First-principles data

With BLYP, we obtain for hexagonal Mo$_2$N$_3$Zr (P$\bar{6}$m2) an atomic volume of 11 A^3/atom. Calculations on CoPd2Ni3As3 (Amm2) with DFT (r2SCAN) yield a calculated band gap E$_g$ of 0.0 eV. Calculations on orthorhombic PtSbTe (Pmn2$_1$) with HSEsol yield a calculated band gap E$_g$ of 0.0 eV. Calculations on orthorhombic AlBa$_2$InO$_5$ (Fmm2) with PBEsol+D3(BJ) yield an average ε$_∞$ of 4.313 and a long-wavelength refractive index n$_∞$ averaged over polarisation directions of 2.077. With vdW-DF-C09, we obtain for cubic AlTe (Fm$\bar{3}$m) (remark: without LO-TO splitting) a highest phonon wavenumber at q = 0 (without LO–TO splitting) of 149 1/cm. With PET-OMat-S (machine-learned potential), we obtain for rhombohedral CrMo$_3$TaZr (R3m) an elastic stiffness constant C$_{44}$ of 51.14 GPa, a Hill-averaged Poisson ratio of 0.373, an aggregate compressional wave velocity V$_P$ of 5.307 km s⁻¹, a polycrystalline shear wave velocity of 2.389 km s⁻¹ and a θ$_D$^el of 312.3 K. With vdW-DF-cx, we obtain for rhombohedral N$_6$NbTa$_3$Ti$_2$ (R3) (on the lattice of Ti2NbMo3N6) a calculated band gap E$_g$ of 0.0 eV. With rev-vdW-DF2, we obtain for trigonal BeTe (P$\bar{3}$m1) a lowest zone-center optical phonon frequency (negative if imaginary) of 37.76 1/cm, a κ$_l$,avg (300 K) of 17.89 W/(m·K), a lattice thermal conductivity κ$_⊥$ (normal to c) at 300 K of 25.77 W/(m·K) and an average lattice thermal conductivity of the isotopically pure crystal at 300 K of 19.32 W/(m·K). With BLYP, we obtain for tetragonal Ba$_2$BiF$_2$SbZn$_2$ (P4mm) an atomic volume of 27 A^3/atom. Calculations on tetragonal BaClLuO$_2$ (P4mm) with hybrid DFT (HSE06) yield a calculated min. direct gap of 4.903 eV. Calculations on tetragonal BPPt$_4$ (P4/mmm) with DFT (PBEsol) yield a ρλ product along [001] of 7.659 10⁻¹⁶ Ω m². Calculations on Cs2H6GeO6 (R-3) with DFT (PBEsol) yield an elastic stiffness constant C$_{33}$ of 18.36 GPa, an elastic stiffness constant C$_{44}$ of 5.05 GPa, a Hill-averaged Poisson ratio of 0.387, an aggregate compressional wave velocity V$_P$ of 2.610 km s⁻¹, a polycrystalline shear wave velocity of 1.122 km s⁻¹ and a θ$_D$^el of 164.8 K.